Computed values

NiPdAl3 (space group P3m1) was studied in r²SCAN, where its heat of formation equals -0.70 eV atom⁻¹.
Within HSE06, Zn3TeS2 (space group Cc) is found to have a computed Eg^dir of 2.50 eV, a computed Eg (with SOC) of 2.39 eV, a ρ of 4.74 g/cm3 and a formation energy ΔEcp relative to the most competing phases of 41 meV atom⁻¹.